With r2SCAN meta-GGA, we obtain for In at the Σ3 (112)[1-10] symmetric tilt grain boundary in bcc Mo (substituting for Mo 1.4 Å from the boundary plane, one solute atom per 0.73 nm²) (remark: this method missed its lab check) a segregation energy from a substitutional site in bulk Mo (negative if bound) of -0.22 eV.